Computed values

Crystal  Symmetry  Method  C11 [GPa]  C12 [GPa]  C13 [GPa]  C22 [GPa]  C23 [GPa]  C33 [GPa]
BaCaPtGa  Amm2, No. 38  r²SCAN  66.7  17.3  14.8  52.4  20.4  31.1